First-principles data

Mg2IrAg2 [I4/mmm] / PBEsol with spin–orbit coupling / phonon energy at 50% accumulation of the 77 K electrical resistivity: 8.0 meV
olivine-type LuLiSiO4 / r2SCAN / heat of formation: -3.24 eV atom⁻¹